- ordered GaSb$_{0.25}$P$_{0.75}$ (space group No. 186): r²SCAN+D3(BJ) (remark: doubtful: it includes the strain energy of another functional's geometry) energy of mixing ΔE$_{mix}$ (reference states: GaP and GaSb, both in space group P63mc) 43.76 meV atom⁻¹
- Ga8Sb7P (space group P3m1): vdW-DF2 energy of mixing ΔE$_{mix}$ (reference states: GaP and GaSb, both in space group P63mc) 23.44 meV atom⁻¹